Computed values

1. ZrTeS (P21/m, #11), temperature: 600, bands: hse06, doping: 20: Boltzmann transport in two models of scattering (r2SCAN's bands fitted to HSE06's, with spin-orbit coupling) two-signed Seebeck coefficient S (T = 600 K) 0.0 μV/K
2. Pb4MgSe5 (C2/m, #12), temperature: 600, bands: hse06, doping: 19: Boltzmann transport in two models of scattering (r2SCAN's bands fitted to HSE06's, with spin-orbit coupling) two-signed Seebeck coefficient S (T = 600 K) 304 μV/K
3. α-MoSi2 (I4/mmm, #139): Boltzmann transport in two models of scattering (r2SCAN's bands fitted to HSE06's, with spin-orbit coupling) two-signed Seebeck coefficient S (T = 600 K) 20 μV/K
4. hexagonal GeSb2Te4 (R-3m), temperature: 600, bands: hse06, doping: 19: Boltzmann transport in two models of scattering (r2SCAN's bands fitted to HSE06's, with spin-orbit coupling) two-signed Seebeck coefficient S (T = 600 K) -41 μV/K